DFT results

When silicon at the germanium position adjacent to antimony at the germanium position in rutile GeO2 (charge state +1) is calculated with r²SCAN, the Ge Bader charge (one atom, 4.2 Å from the defect center) is 2.58 e and the Ge Bader charge (one atom, 4.4 Å from the defect center) is 2.59 e.
We ran r²SCAN on r²SCAN+rVV10 geometries on a surface Ge atom (bonded to H and 2 Ge, and to S of the adsorbate; 0.1 Å above the adsorbate-free surface's top heavy atom) beside adsorbed atomic S on hydrogen-passivated Si0.5Ge0.5(100)-2×1 surface (one H on each dimer atom) (areal coverage of 0.82 per square nanometer) (remark: one random arrangement of the alloy; a bond of the surface opens) and found that its Bader atomic charge q(Ge) in the electronic ground state is 0.64 e and its Q_Bader of Ge (final state, incl. core-hole charge) is 0.42 e.
We ran r²SCAN on germanium at the molybdenum position in MoN in Pnma, no. 62 and found that its Ge Bader charge is 1.34 e, its atomic magnetic moment of germanium is 0 Bohr magnetons, its relaxation volume is 1.2 Å³, its closest Ge-N contact is 2.07 angstrom and its closest Ge-Mo contact is 2.67 angstrom.
When an extra Ge atom in OSG (SiCOH) with a methyl group on every Si (defect charge 0, energetically preferred site of each cell, arithmetic mean over cells) is calculated with r²SCAN (remark: the glass is a bond-switching model), the net Bader charge of Ge is 1.25 e and the total magnetic moment is 0.0 Bohr magnetons.
We ran r²SCAN on Sb on Ge's site next to a vacancy of Ge in diamond-cubic Ge in Fd-3m (at the measured lattice, charge -3) and found that its Ge Bader charge (mean of 3 atoms, 2.5 Å from defect centre) is 0.06 e, its Ge Bader charge (mean of 3 atoms, 3.3 Å from defect centre) is -0.06 e, its Ge Bader charge (mean of 6 atoms, 4.0 Å from defect centre) is -0.03 e and its Ge Bader charge (mean of 3 atoms, 4.7 Å from defect centre) is -0.03 e.
We ran r²SCAN on germanium diffusion via vacancies in MoC in P-6m2, no. 187 (occupying the Mo lattice site, associated with a missing Mo atom) and found that its Bader charge on Ge at the saddle point is 0.99 e, its magnetic moment of Ge at the transition state is 0 Bohr magnetons, its defect relaxation volume in the saddle-point configuration is 2.6 Å³, its minimum Ge-C distance at the transition state is 2.16 angstrom and its minimum Ge-Mo distance at the transition state is 2.64 angstrom.
We ran r²SCAN on an added Ge atom in CoSi2 in Fm-3m, no. 225 (Co-site kick-out, with the displaced Co kept in the cell) and found that its Ge Bader charge is -0.70 e, its atomic magnetic moment of germanium is 0 Bohr magnetons, its relaxation volume is 14.5 Å³, its closest Ge-Co contact is 2.40 angstrom and its closest Ge-Si contact is 2.47 angstrom.
We ran r²SCAN on germanium at the boron position in ZrB2 in P6/mmm, no. 191 and found that its Ge Bader charge is -0.82 e, its atomic magnetic moment of germanium is 0 Bohr magnetons, its relaxation volume is 10.9 Å³ and its closest Ge-B contact is 2.01 angstrom.
When substitutional Ge on the Ti site in amorphous Ru50Ti50 (avg. over sites) is calculated with r²SCAN (remark: a learned potential made the glass), the net Bader charge of Ge is -0.28 e, the Ge Bader volume is 15.3 Å³, the local moment on the Ge atom is 0 Bohr magnetons and the minimum interatomic distance to Ge is 2.54 angstrom.
When interstitial germanium (Ge_{i}) diffusion in RhSi in Pnma, no. 62 (c > a > b) is calculated with r²SCAN, the Bader charge on Ge at the saddle point is -0.01 e, the magnetic moment of Ge at the transition state is 0 Bohr magnetons, the defect relaxation volume in the saddle-point configuration is 19.4 Å³, the minimum Ge-Si distance at the transition state is 2.30 angstrom and the minimum Ge-Rh distance at the transition state is 2.38 angstrom.
When germanium diffusion via vacancies in MoP in P-6m2, no. 187 (occupying the P lattice site, associated with a missing P atom) is calculated with r²SCAN, the Bader charge on Ge in the most stable configuration is -0.35 e, the Ge magnetic moment in the lowest-energy configuration is 0 Bohr magnetons, the relaxation volume in the lowest-energy state is -2.3 Å³, the shortest Ge-Mo distance in the lowest-energy state is 2.52 angstrom and the shortest Ge-P distance in the lowest-energy state is 3.15 angstrom.